[r2SCAN+SOC] NdPt (Cmcm): magnetic moment = 1.7 μB per atom
[PBEsol] BaYb2NiO5 (#71), (100) face, d_slab = 5.5 Å (remark: doubtful: the cells may be in different spin or electronic states, so their differences needn't come from the stated change; 4f moments left out): magnetic moment = 0.2 μB per atom
[r2SCAN] CoNi5 (#65): magnetic moment = 0.9 μB per atom
[HSE06] Hf2Au3Cu, (110)-oriented film, approximately 7 Å thick, with Hg on the outermost Au sites (remark: doubtful: the run may have ended in a false, metastable or unconverged electronic or spin state): magnetic moment = 0.0 μB per atom
[PBEsol] WMnNi2 (#139): magnetic moment = 0.5 μB per atom
[r2SCAN+D3(BJ)] KOsOCl4 (C2/m), sheet, 2 layers (remark: doubtful): magnetic moment = 0.1 μB per atom
[r2SCAN] NaBa2RuO6 (#225), (110) face, d_slab = 8.7 Å: magnetic moment = 0.1 μB per atom
[vdW-DF-cx] RuIrCo3 (#44), (010) face, d_slab = 5.3 Å: magnetic moment = 0.7 μB per atom